Calculated properties

bare W(110), surface W atom (bonded to 10 W, and to F of the adsorbate; 0.1 Å above the adsorbate-free surface's top heavy atom; one of 7 alike) beside the adsorbed product of the step WF5* → WF4* + F* (earlier: WF6 dissociates at its bond to F), coverage 0.88 per nm² / r²SCAN+rVV10 (remark: the product may have lower forms) / shortest bond length W-W 2.70 Å / longest bond length W-W 3.22 Å / bond length W-F (to the adsorbate) 2.27 Å